HISS run on LaMgNO (100) surface (space group No. 29), 11.4 Å film finished: E_vac − E_CBM = 1.36 eV
HSE06+D3 run on Po2Bi2S (space group R-3m), sheet, 1 layer finished: E_vac − E_CBM = 4.16 eV
DFT-PBEsol run on TlO4Br (001) surface (space group No. 62), 3.8 Å film finished: E_vac − E_CBM = 4.21 eV
hybrid DFT (HSE06) run on LiLa2ReO6 (space group P21/c), (010) surface, 11.3 Å film finished: E_vac − E_CBM = 2.96 eV
optB88-vdW run on AuInTe2 (space group P21), (100) surface, 13.7 Å film finished: E_vac − E_CBM = 4.85 eV
DFT (LDA) run on MgZn4Se4Te (space group Imm2), (010) surface, 8.2 Å film finished: E_vac − E_CBM = 3.82 eV
HLE17 run on Cu2SiSeTe2 (100) surface (space group No. 36), 12.2 Å film finished: E_vac − E_CBM = 5.06 eV
DFT (LDA) run on PtSnO4, Sn-site Ge (Ge_Sn) in a sheet, 25% Ge finished: E_vac − E_CBM = 5.80 eV
DFT-PBEsol run on TlLi2AsI6, (11-20) surface slab, about 11 Å thick (on the ordered crystal's own axes), with Cl for the outermost I (remark: doubtful: a label or description may not fit the structure that was computed) finished: E_vac − E_CBM = 4.36 eV
sX-LDA run on BiCsSTe (11-20) surface (space group No. 160), 6.5 Å film finished: E_vac − E_CBM = 3.55 eV
hybrid DFT (HSE06) run on FeLiCl4 (100) surface (space group No. 82), 8.4 Å film finished: E_vac − E_CBM = 5.36 eV
HISS+SOC run on TaLi3O4 (010) surface (space group No. 12), 6.1 Å film finished: E_vac − E_CBM = 1.66 eV
TM run on Li5CuO4 (space group C2/m), (100) surface, 8.9 Å film finished: E_vac − E_CBM = 4.46 eV
HSE03 run on Pt2HfS3Se3 (space group No. 8), two-dimensional crystal, 1 layer (remark: doubtful) finished: E_vac − E_CBM = 4.67 eV
HSE06+D3 run on AgBSe2 (space group No. 2), two-dimensional crystal, 1 layer finished: E_vac − E_CBM = 3.66 eV
hybrid DFT (HSE06) run on Sr6SeTe5 (010) surface (space group No. 12), 20.8 Å film finished: E_vac − E_CBM = 2.51 eV
TASK run on IrRbTe2 (11-20) surface (space group No. 166), 8.2 Å film finished: E_vac − E_CBM = 2.39 eV
r2SCAN-L run on ordered Mg0.5Zn0.5SiO3 (110) surface (space group No. 15), 12.9 Å film finished: E_vac − E_CBM = 3.31 eV
MS-PBEl run on BiInS (space group No. 12), two-dimensional crystal, 2 layers finished: E_vac − E_CBM = 3.59 eV
hybrid DFT (HSE06) run on EuHfS3 (space group Pnma), (100) surface, 14.1 Å film (remark: doubtful) finished: E_vac − E_CBM = 4.20 eV
r2SCAN+D3(BJ) run on BiSeBr (space group P3m1), sheet, 1 layer (remark: doubtful) finished: E_vac − E_CBM = 4.48 eV
DFT (r2SCAN) run on ordered AlP0.5As0.5 (11-20) surface (space group No. 166), 7.2 Å film finished: E_vac − E_CBM = 4.78 eV
DFT-PBEsol run on Gd2O3, (0001) surface slab, about 12 Å thick, with Se for the outermost O finished: E_vac − E_CBM = 5.52 eV
DFT-PBEsol run on Sr2HgAsSb (space group Cmc21), (100) surface, 6.9 Å film finished: E_vac − E_CBM = 3.06 eV
DFT (r2SCAN) run on PdSe (101) surface (space group No. 131), 9.5 Å film finished: E_vac − E_CBM = 5.30 eV
DFT (r2SCAN) run on Ga5P3As2 (space group Imm2), (100) surface, 7.8 Å film finished: E_vac − E_CBM = 3.99 eV
HISS run on AlInSrTe4, (100) surface slab, about 12 Å thick (on the ordered crystal's own axes), with S for the outermost Te finished: E_vac − E_CBM = 3.84 eV
DFT (r2SCAN) run on PtCs2F6 (11-20) surface (space group No. 164), 12.4 Å film finished: E_vac − E_CBM = 3.89 eV
rVV10 run on Tl2SrO2 (space group No. 166), two-dimensional crystal, 3 layers finished: E_vac − E_CBM = 3.29 eV
hybrid DFT (HSE06) run on AgCaAsO4 (100) surface (space group No. 82), 5.6 Å film finished: E_vac − E_CBM = 3.09 eV
WC run on Gd2S3-type Y2O3 (space group Pnma), (001) surface, 19.2 Å film finished: E_vac − E_CBM = 1.17 eV [expt.: Y2O3 (Ia-3): electron affinity 1.84 eV]
DFT (r2SCAN) run on ordered CdSe0.5Te0.5 (100) surface (space group No. 31), 4.5 Å film finished: E_vac − E_CBM = 3.48 eV